Formula; Space group; Functional; Remark; Result; experiment
ZrS; #129; r2SCAN-L; -; computed electronic band gap 0.0 eV; ZrS (NaCl type, Fm-3m): band gap = 0 eV (a metal, no gap)
Cu2Au2Ag; #15; r²SCAN; -; "density ρ 13.77 g/cm3; average nearest-neighbor distance ⟨d_NN⟩ 2.677 Å; a 4.904 Å; cell parameter along the b axis 13.69 Å; cell length c 4.877 Å; β (conventional cell) 112.1 deg"; -
Li4CuNCl2; #71; PET-OMat-S (machine-learned potential); -; formation energy -1.1 eV atom⁻¹; -
CsGaCdBr6; #149; HSE; -; computed minimum direct band gap 3.728 eV; -
SnSeS; #10; r2SCAN+SOC; doubtful: it includes the strain energy of another functional's geometry; formation energy -0.5 eV atom⁻¹; -
Ti2CrN; #166; r²SCAN; without LO-TO splitting; highest-frequency Γ mode without LO–TO splitting 567 1/cm; -
ScAl5N6; #157; HSE; -; m_e* 0.90 m_e; -
YTiMoIr2; #119; r²SCAN; -; computed electronic band gap 0.0 eV; -